Task: estimate the rev-vdW-DF2 result for the reaction HfCpNCl2* → HfCpNCl* + Cl* on Hf/N-terminated HfN(100).
Answer: TS Hf···Cl distance (bond cleavage) 3.51 angstrom, absolute value of the transition-state imaginary frequency, frozen slab 23 cm-1, net Bader charge on the adsorbate in the activated complex -1.43 e and ΔE_ZPE‡ for the forward reaction -0.01 eV

Q: What does rev-vdW-DF2 give for the reaction HfCp2Cl* → HfCp2* + Cl* on Si-terminated HfSi(210) (axes b < c < a)?
A: The TS Hf···Cl distance (bond cleavage) is 3.58 angstrom, the absolute value of the transition-state imaginary frequency, frozen slab is 60 cm-1, the net Bader charge on the adsorbate in the activated complex is -0.21 e and the ΔE_ZPE‡ for the forward reaction is 0.02 eV.